DFT results

- trigonal In<sub>4</sub>Sb<sub>2</sub>Se<sub>9</sub> [P-3c1, trigonal]: AMSET without the carriers' screening of phonons (r2SCAN's bands fitted to HSE06's, with spin-orbit coupling) μ<sub>e</sub> (AMSET, 300 K) 253 cm²/(V s), (S²σ)_max (n-type, T = 300 K, AMSET) 3.2 μW/(cm K²), Seebeck coefficient calculated with AMSET at 300 K and an electron concentration of 10¹⁹ cm⁻³ -99 μV/K, maximum figure of merit zT under electron doping at 300 K using an assumed lattice thermal conductivity 0.09, AMSET electron mobility along the second-best axis at 300 K 257 cm²/(V s), intrinsic electron–polar-phonon scattering rate at 300 K 41.9 per ps
- monoclinic In<sub>2</sub>Se<sub>4</sub>Te [C2/m, monoclinic], temperature: 300, bands: hse06, carriers: electrons, doping: 19: AMSET without the carriers' screening of phonons (r2SCAN's bands fitted to HSE06's, with spin-orbit coupling) μ<sub>e</sub> (AMSET, 300 K) 65 cm²/(V s), AMSET electron mobility along the second-best axis at 300 K 44 cm²/(V s), relative contribution of polar optical phonons to electron scattering in the pure crystal at 300 K 98 %, intrinsic electron–polar-phonon scattering rate at 300 K 105.9 per ps, AMSET-calculated mobility at 300 K for an electron concentration of 10¹⁹ cm⁻³ 52 cm²/(V s), electrical conductivity at an electron concentration of 10¹⁹ cm⁻³ and 300 K (AMSET) 84 S/cm
- chalcopyrite CaGeN<sub>2</sub>: AMSET without the carriers' screening of phonons (r2SCAN's bands fitted to HSE06's, with spin-orbit coupling) μ<sub>e</sub> (AMSET, 300 K) 109 cm²/(V s), (S²σ)_max (n-type, T = 300 K, AMSET) 1.7 μW/(cm K²), Seebeck coefficient calculated with AMSET at 300 K and an electron concentration of 10¹⁹ cm⁻³ -126 μV/K, maximum figure of merit zT under electron doping at 300 K using an assumed lattice thermal conductivity 0.05, AMSET electron mobility along the second-best axis at 300 K 105 cm²/(V s), intrinsic electron–polar-phonon scattering rate at 300 K 32.5 per ps
- rhombohedral magnesium thiogallate (MgGa<sub>2</sub>S<sub>4</sub>) [R-3m, rhombohedral], temperature: 300, carriers: electrons, doping: 19: AMSET in r2SCAN μ<sub>e</sub> (AMSET, 300 K) 177 cm²/(V s), Seebeck coefficient calculated with AMSET at 300 K and an electron concentration of 10¹⁹ cm⁻³ -137 μV/K, (S²σ)_max (n-type, T = 300 K, AMSET) 4.8 μW/(cm K²)
- tetragonal ordered Sr<sub>0.2</sub>Ca<sub>0.8</sub>O [I4/m, tetragonal], temperature: 300, carriers: electrons, doping: 19: AMSET in r2SCAN with spin-orbit coupling μ<sub>e</sub> (AMSET, 300 K) 50 cm²/(V s), Seebeck coefficient calculated with AMSET at 300 K and an electron concentration of 10¹⁹ cm⁻³ -276 μV/K, (S²σ)_max (n-type, T = 300 K, AMSET) 19.7 μW/(cm K²)
- tetragonal Ag<sub>3</sub>CuIn<sub>4</sub>Te<sub>8</sub> [P-4, tetragonal]: AMSET without the carriers' screening of phonons (r2SCAN's bands fitted to HSE06's, with spin-orbit coupling) μ<sub>e</sub> (AMSET, 300 K) 1564 cm²/(V s), (S²σ)_max (n-type, T = 300 K, AMSET) 5.7 μW/(cm K²), Seebeck coefficient calculated with AMSET at 300 K and an electron concentration of 10¹⁹ cm⁻³ -67 μV/K, maximum figure of merit zT under electron doping at 300 K using an assumed lattice thermal conductivity 0.15, AMSET electron mobility along the second-best axis at 300 K 1585 cm²/(V s), intrinsic electron–polar-phonon scattering rate at 300 K 12.1 per ps
- rhombohedral Sb<sub>2</sub>Se<sub>2</sub>Te [R-3m, rhombohedral]: AMSET without the carriers' screening of phonons (r2SCAN's bands fitted to HSE06's, with spin-orbit coupling) μ<sub>e</sub> (AMSET, 300 K) 684 cm²/(V s), (S²σ)_max (n-type, T = 300 K, AMSET) 15.8 μW/(cm K²), Seebeck coefficient calculated with AMSET at 300 K and an electron concentration of 10¹⁹ cm⁻³ -147 μV/K, maximum figure of merit zT under electron doping at 300 K using an assumed lattice thermal conductivity 0.28, AMSET electron mobility along the second-best axis at 300 K 930 cm²/(V s), intrinsic electron–polar-phonon scattering rate at 300 K 23.2 per ps